Computed values

La2RuAl3 (P63/mmc)
functional: r2SCAN
reflectance (450 nm): 57 %
reflectance (550 nm): 56 %
reflectance (633 nm): 55 %
reflectance (650 nm): 56 %

Co3IrGa4 (I4/mmm)
functional: r2SCAN
reflectance (450 nm): 42 %
reflectance (550 nm): 48 %
reflectance (633 nm): 51 %
reflectance (650 nm): 51 %

Y2Mg3Ga4 (Cmce)
functional: r2SCAN
reflectance (450 nm): 61 %
reflectance (550 nm): 62 %
reflectance (633 nm): 63 %
reflectance (650 nm): 63 %

YAgIn2 (P4/mmm)
functional: r2SCAN
reflectance (450 nm): 62 %
reflectance (550 nm): 63 %
reflectance (633 nm): 60 %
reflectance (650 nm): 60 %

La3Sb2Te (Immm)
functional: r2SCAN+rVV10
reflectance (450 nm): 35 %
reflectance (550 nm): 34 %
reflectance (633 nm): 33 %
reflectance (650 nm): 33 %

antiperovskite Fe3RhN
functional: r2SCAN
reflectance (450 nm): 53 %
reflectance (550 nm): 50 %
reflectance (633 nm): 49 %
reflectance (650 nm): 50 %

HfZr2Sn2 (P4/mbm)
functional: r2SCAN
reflectance (450 nm): 44 %
reflectance (550 nm): 46 %
reflectance (633 nm): 49 %
reflectance (650 nm): 49 %

V6SiP (Pm-3)
functional: r2SCAN
reflectance (450 nm): 60 %
reflectance (550 nm): 61 %
reflectance (633 nm): 60 %
reflectance (650 nm): 59 %

NbPt9Al2 (P4/mmm)
functional: r2SCAN
reflectance (450 nm): 62 %
reflectance (550 nm): 62 %
reflectance (633 nm): 60 %
reflectance (650 nm): 59 %

CaY4Rh5 (P4/mmm)
functional: r2SCAN
reflectance (450 nm): 33 %
reflectance (550 nm): 45 %
reflectance (633 nm): 56 %
reflectance (650 nm): 59 %

Sc3TiRu4 (P4/mmm)
functional: r2SCAN
reflectance (450 nm): 48 %
reflectance (550 nm): 48 %
reflectance (633 nm): 47 %
reflectance (650 nm): 46 %

AcIrSbO (P4/nmm)
functional: r2SCAN
reflectance (450 nm): 26 %
reflectance (550 nm): 37 %
reflectance (633 nm): 38 %
reflectance (650 nm): 36 %

Li2MgPb (Fm-3m)
functional: r2SCAN
reflectance (450 nm): 74 %
reflectance (550 nm): 74 %
reflectance (633 nm): 58 %
reflectance (650 nm): 57 %

LaY4S6 (Cmcm)
functional: r2SCAN
reflectance (450 nm): 12 %
reflectance (550 nm): 11 %
reflectance (633 nm): 42 %
reflectance (650 nm): 46 %

VCoNiRh (Pmmm)
functional: r2SCAN
reflectance (450 nm): 69 %
reflectance (550 nm): 70 %
reflectance (633 nm): 69 %
reflectance (650 nm): 69 %

Hf2ZrS (Cmcm)
functional: r2SCAN
reflectance (450 nm): 48 %
reflectance (550 nm): 55 %
reflectance (633 nm): 57 %
reflectance (650 nm): 58 %